DFT results

Compound; System; Theory; Remark; Result
ligand-exchange pathway from SiH(CH3)3 + Al(CH3)3 to Si(CH3)4 + AlH(CH3)2 in the gas phase; -; CCSD(T)//ωB97X-D3(BJ); not checked against measurements; 298 K activation enthalpy for the singlet channel measured from the separated-reactant asymptote 93.2 kJ/mol
ligand-exchange pathway from BCl3 + Al(CH3)3 to BCl2CH3 + Al(CH3)2Cl in the gas phase; -; ωB97M-V//ωB97X-D3(BJ); not checked against measurements; 298 K activation enthalpy for the singlet channel measured from the separated-reactant asymptote -0.2 kJ/mol
gas-phase reaction SiCl3OC(CH3)(CHC(CH3)(O)) → CH3C(O)CHCCH2 + SiCl3OH; -; CCSD(T)//PBE0-D3(BJ); the same calculation in ωB97M-V missed its lab check on main-group barriers; single-step activation enthalpy at 298 K 307.8 kJ/mol
gas-phase reaction SnMe(NMe2)3 + HF → SnF(NMe2)3 + CH4; -; PBE0-D3(BJ); "not checked against measurements; the barrier from the reactants' complex may be much higher"; "one-step activation enthalpy at 298 K relative to the separated reactants 80.4 kJ/mol; activation entropy ΔS‡ at 298 K and 1 bar, elementary step, referenced to the isolated reactants -156 J/(mol K)"
the gas-phase silylation TiF4 + SiHCl3 → Ti(SiCl3)F3 + HF; -; r2SCAN-D4//ωB97X-D3(BJ); "not checked against measurements; the saddle lies below the separated products"; 298 K activation enthalpy for the singlet channel measured from the separated-reactant asymptote 199.0 kJ/mol
gas-phase reaction Ti(OMe)4 + H2S → Ti(OMe)3(SH) + MeOH; -; ωB97M-V//PBE0-D3(BJ); "not checked against measurements; the saddle lies below the separated products; the barrier from the reactants' complex may be much higher"; "one-step activation enthalpy at 298 K relative to the separated reactants 31.3 kJ/mol; Gibbs free energy of activation at 298 K and 1 bar (one step, relative to separated reactants) 80 kJ/mol; Gibbs free energy of activation at 500 K and 1 bar (one step, relative to separated reactants) 112 kJ/mol; Gibbs free energy of activation at 700 K and 1 bar (one step, relative to separated reactants) 142 kJ/mol"
gas-phase reaction Hf(CH3O)3Cp + cyclo[NHSiH2NHSiH2] → Hf(cyclo[NSiH2NHSiH2])(CH3O)3 + CpH; "second reactant: a molecular model of a silazane ring of two Si; surface modeled: silicon nitride"; ωB97M-V//ωB97X-D3(BJ); "not checked against measurements; a structure keeps a stray imaginary mode"; 298 K activation enthalpy for the singlet channel measured from the separated-reactant asymptote 96.1 kJ/mol
abstraction ZrCl4(g) + SiH3(g) → ZrCl3(g) + SiH3Cl(g); -; PBE0-D3(BJ)//ωB97X-D3(BJ); "the same calculation in ωB97M-V missed its lab check on activation energies; the saddle lies below the separated products"; doublet TS enthalpy relative to isolated reactants (T = 298 K) 3.4 kJ/mol
gas-phase reaction MoOBr3 + NH3 → MoOBr2(NH2) + HBr; -; ωB97M(2)//PBE0-D3(BJ); "not checked against measurements; the barrier from the reactants' complex may be much higher"; one-step activation enthalpy at 298 K relative to the separated reactants 54.3 kJ/mol
gas-phase reaction SbI3 + NH3 → SbI2(NH2) + HI; -; r2SCAN-D4//ωB97M-V; "not checked against measurements; the saddle lies below the separated products; the barrier from the reactants' complex may be much higher"; one-step activation enthalpy at 298 K relative to the separated reactants 61.3 kJ/mol
gas-phase reaction ZnEt2 + H2S → ZnEt(SH) + C2H6; -; ωB97M(2)//PBE0-D3(BJ); "not checked against measurements; the barrier from the reactants' complex may be much higher"; one-step activation enthalpy at 298 K relative to the separated reactants 74.8 kJ/mol
gas-phase proton-transfer reaction SiH(CH3)3 + HCl → SiCl(CH3)3 + H2; -; PW6B95-D3(BJ)//ωB97X-D3(BJ); the same calculation in ωB97M-V missed its lab check on activation energies; 298 K activation enthalpy for the singlet channel measured from the separated-reactant asymptote 118.6 kJ/mol
the gas-phase reaction CoHI → Co + HI; -; CCSD(T)//ωB97M-V; "not checked against measurements; spin-orbit coupling is treated only roughly; a large T1 diagnostic"; single-step enthalpy barrier at 298 K 220.4 kJ/mol
gas-phase reaction cyclo[CH2CH2CH2CH2CH2CH2CHCH] → cyclo[CH2CH2CH2CH2CHCHCHCH] + H2; -; ωB97M(2)//PBE0-D3(BJ); the same calculation in ωB97M-V missed its lab check on main-group barriers; single-step activation enthalpy at 298 K 278.2 kJ/mol
the gas-phase reaction Y(EtCp)3 + NH3 → Y(EtCp)2(NH2) + EtCpH; -; ωB97M-V//PBE0-D3(BJ); "not checked against measurements; the saddle lies below the separated products; the barrier from the reactants' complex may be much higher"; "one-step activation enthalpy at 298 K relative to the separated reactants 61.1 kJ/mol; Gibbs free energy of activation at 298 K and 1 bar (one step, relative to separated reactants) 108 kJ/mol; Gibbs free energy of activation at 500 K and 1 bar (one step, relative to separated reactants) 141 kJ/mol; Gibbs free energy of activation at 700 K and 1 bar (one step, relative to separated reactants) 173 kJ/mol"
gas-phase reaction Ca(OEt)2 → CaH(OEt) + MeCHO; -; ωB97M-V//PBE0-D3(BJ); "not checked against measurements; the saddle lies below the separated products"; "single-step enthalpy barrier at 298 K 140.5 kJ/mol; Gibbs activation energy of the one-step reaction at 298 K and 1 bar 139 kJ/mol; Gibbs activation energy of the one-step reaction at 500 K and 1 bar 138 kJ/mol; Gibbs activation energy of the one-step reaction at 700 K and 1 bar 138 kJ/mol"
gas-phase reaction Zr(vinyl)4 → ZrH(vinyl)3 + C2H2; -; PBE0-D3(BJ)//ωB97M-V; "not checked against measurements; the saddle lies below the separated products"; single-step enthalpy barrier at 298 K 164.0 kJ/mol
gas-phase reaction HfCl4 + H2O → HfCl3(OH) + HCl; -; ωB97M-V//PBE0-D3(BJ); "not checked against measurements; the barrier from the reactants' complex may be much higher"; "one-step activation enthalpy at 298 K relative to the separated reactants 12.3 kJ/mol; Gibbs free energy of activation at 298 K and 1 bar (one step, relative to separated reactants) 51 kJ/mol; Gibbs free energy of activation at 500 K and 1 bar (one step, relative to separated reactants) 78 kJ/mol; Gibbs free energy of activation at 700 K and 1 bar (one step, relative to separated reactants) 105 kJ/mol"
the gas-phase oxidative addition Ru(C6H6) + CH3OH → RuH(C6H6)(CH3O); -; PBE0-D3(BJ)//ωB97X-D3(BJ) (ωB97X-V for some structures); the same calculation in ωB97M-V missed its lab check on activation energies; 298 K activation enthalpy for the singlet channel measured from the separated-reactant asymptote -2.4 kJ/mol
gas-phase reaction Zr(NMe2)4 + NH3 → Zr(NH2)(NMe2)3 + HNMe2; -; ωB97M-V//PBE0-D3(BJ); "not checked against measurements; the barrier from the reactants' complex may be much higher"; "one-step activation enthalpy at 298 K relative to the separated reactants 9.2 kJ/mol; Gibbs free energy of activation at 298 K and 1 bar (one step, relative to separated reactants) 60 kJ/mol; Gibbs free energy of activation at 500 K and 1 bar (one step, relative to separated reactants) 92 kJ/mol; Gibbs free energy of activation at 700 K and 1 bar (one step, relative to separated reactants) 124 kJ/mol"
gas-phase reaction Si(CH3)3(N(CH3)2) + Si(OH)(NH2)3 → Si(CH3)3(OSi(NH2)3) + HN(CH3)2; "second reactant: a molecular model of a silanol on nitride; surface modeled: silicon nitride"; PBE0-D3(BJ)//ωB97X-D3(BJ); not checked against measurements; 298 K activation enthalpy for the singlet channel measured from the separated-reactant asymptote 50.5 kJ/mol
gas-phase reaction Ru(EtCp)(dmpd) + C6H5OH → Ru(OC6H5)(EtCp) + Hdmpd; "second reactant: a molecular model of a phenolic hydroxyl; surface modeled: an oxidised carbon mask, or a resist; Hdmpd: 2,4-dimethyl-1,3-pentadiene, dmpd: 2,4-dimethylpentadienyl"; ωB97M-V//ωB97X-D3(BJ); "not checked against measurements; the saddle lies below the separated products; part of the path wasn't followed, so the barrier may be higher"; 298 K activation enthalpy for the singlet channel measured from the separated-reactant asymptote 68.3 kJ/mol
the gas-phase reaction MoCp(allyl)(CO)2 + H2 → MoCpH(CO)2 + propene; -; r2SCAN-D4//PBE0-D3(BJ); "not checked against measurements; oxidative addition wasn't searched"; one-step activation enthalpy at 298 K relative to the separated reactants 196.9 kJ/mol
gas-phase reaction WCp2H2 + HF → WCpH2F + CpH; -; r2SCAN-D4//PBE0-D3(BJ); "not checked against measurements; the barrier from the reactants' complex may be much higher"; one-step activation enthalpy at 298 K relative to the separated reactants 123.9 kJ/mol
ligand-exchange pathway from BBr3 + Si2H6 to BHBr2 + SiH3SiH2Br in the gas phase; -; PBE0-D3(BJ)//ωB97X-D3(BJ); not checked against measurements; 298 K activation enthalpy for the singlet channel measured from the separated-reactant asymptote 62.7 kJ/mol
the gas-phase reaction SiH3(iBu) → SiH2 + isobutane; -; PBE0-D3(BJ); the same calculation in ωB97M-V missed its lab check; "single-step enthalpy barrier at 298 K 277.7 kJ/mol; ΔS^‡ for one step at 298 K, 1 bar 4 J/(mol K)"
the gas-phase reaction Ta((CH3)3CN)(N(CH3)2)3 → Ta((CH3)3CN)(CH3NCH2)(N(CH3)2) + HN(CH3)2; -; optB88-vdW//PBE0-D3(BJ); "the same calculation in ωB97M-V missed its lab check on main-group barriers; the saddle lies below the separated products"; single-step activation enthalpy at 298 K 149.6 kJ/mol
the gas-phase reaction Ga(OtBu) → Ga(OH) + Me2C=CH2; -; CCSD(T)//PBE0-D3(BJ); not checked against measurements; single-step enthalpy barrier at 298 K 260.8 kJ/mol
gas-phase reaction SiCl3(CH2CH2CH3) + SiH(NH2)3 → SiHCl2(CH2CH2CH3) + SiCl(NH2)3; "second reactant: a molecular model of a hydride on nitride; surface modeled: silicon nitride"; PBE0-D3(BJ)//ωB97X-D3(BJ); not checked against measurements; 298 K activation enthalpy for the singlet channel measured from the separated-reactant asymptote 112.9 kJ/mol
addition reaction MoO2Cl2 + H2 → MoH(O)(OH)Cl2 in the gas phase; -; PBE0-D3(BJ)//ωB97X-D3(BJ); not checked against measurements; 298 K activation enthalpy for the singlet channel measured from the separated-reactant asymptote 162.3 kJ/mol
the gas-phase reaction Si(nPr)Cl3 + NH3 → Si(nPr)Cl2(NH2) + HCl; -; ωB97M(2)//PBE0-D3(BJ); "not checked against measurements; the barrier from the reactants' complex may be much higher"; one-step activation enthalpy at 298 K relative to the separated reactants 55.5 kJ/mol
gas-phase reaction Mo(NMe2)6 + NH3 → Mo(NH2)(NMe2)5 + HNMe2; -; r2SCAN-D4//PBE0-D3(BJ); "not checked against measurements; the barrier from the reactants' complex may be much higher"; one-step activation enthalpy at 298 K relative to the separated reactants 245.5 kJ/mol